DFT results

r2SCAN+rVV10 predicts that K4CePu3S8 (R-3m) has a formation energy of -2.02 eV/atom.